Simulation summary

Calculations on an H on metal at an O vacancy holding one H (charge +1) in amorphous indium gallium zinc oxide with an atomic ratio of In:Ga:Zn = 2:1:3 with HSE06 on r²SCAN geometries (remark: such values missed their lab check, which had only other elements; a learned potential made the glass; some sites include a lasting rearrangement of the glass) yield a size of the quadrupole coupling C_Q of ²H (mean over 21 sites) of 0.052 MHz, a size of the quadrupole coupling C_Q of ²H (lowest of 21 sites) of 0.035 MHz, a size of the quadrupole coupling C_Q of ²H (highest of 21 sites) of 0.088 MHz, a scatter (1σ) of the size of the quadrupole coupling C_Q of ²H (over 21 sites) of 0.014 MHz, a size of the quadrupole coupling C_Q of ²H (mean over the 3 sites where it's bonded to 1 Ga and 1 Zn) of 0.069 MHz and a size of the quadrupole coupling C_Q of ²H (mean over the 6 sites where it's bonded to 2 In) of 0.045 MHz. Calculations on a hydroxyl's H at interstitial H (charge -1; with two electrons trapped on metals) in amorphous In-Ga mixed oxide with a molar In-to-Ga ratio of 1:2 with r2SCAN meta-GGA (remark: such values missed their lab check, which had only other elements; a learned potential made the glass; some sites may ionize in a larger cell; some sites aren't minima in HSE06; most sites include a lasting rearrangement of the glass; most sites are probably less stable than at charge +1) yield a size of the quadrupole coupling C_Q of ²H (mean over the 4 sites where its O is bonded to 2 In and 1 Ga) of 0.229 MHz, a size of the quadrupole coupling C_Q of ²H (mean over the 11 sites where its O is bonded to 1 In and 1 Ga) of 0.249 MHz and a size of the quadrupole coupling C_Q of ²H (mean over the 7 sites where its O is bonded to 1 In and 2 Ga) of 0.220 MHz. Calculations on an H on metal at an O vacancy holding two H (charge 0) in glassy Ga2O3 with r2SCAN meta-GGA (remark: such values missed their lab check, which had only other elements; a learned potential made the glass) yield a size of the quadrupole coupling C_Q of ²H (mean over 16 sites) of 0.078 MHz, a size of the quadrupole coupling C_Q of ²H (lowest of 16 sites) of 0.050 MHz, a size of the quadrupole coupling C_Q of ²H (highest of 16 sites) of 0.106 MHz, a scatter (1σ) of the size of the quadrupole coupling C_Q of ²H (over 16 sites) of 0.015 MHz, a size of the quadrupole coupling C_Q of ²H (mean over the 5 sites where it's bonded to 1 Ga) of 0.078 MHz and a size of the quadrupole coupling C_Q of ²H (mean over the 10 sites where it's bonded to 2 Ga) of 0.079 MHz. Calculations on a hydroxyl's H at interstitial H (charge -1; with two electrons trapped on metals) in amorphous In-Ga-Zn oxide (In:Ga:Zn = 3:2:1) with HSE06 on r²SCAN geometries (remark: such values missed their lab check, which had only other elements; a learned potential made the glass; most sites may ionize in a larger cell; some sites aren't minima in HSE06; some sites include a lasting rearrangement of the glass; most sites are probably less stable than at charge +1) yield a size of the quadrupole coupling C_Q of ²H (mean over 32 sites) of 0.239 MHz, a size of the quadrupole coupling C_Q of ²H (lowest of 32 sites) of 0.138 MHz, a size of the quadrupole coupling C_Q of ²H (highest of 32 sites) of 0.304 MHz, a scatter (1σ) of the size of the quadrupole coupling C_Q of ²H (over 32 sites) of 0.050 MHz, a size of the quadrupole coupling C_Q of ²H (mean over the 9 sites where its O is bonded to 2 In and 1 Ga) of 0.220 MHz and a size of the quadrupole coupling C_Q of ²H (mean over the 3 sites where its O is bonded to 2 In and 1 Zn) of 0.272 MHz.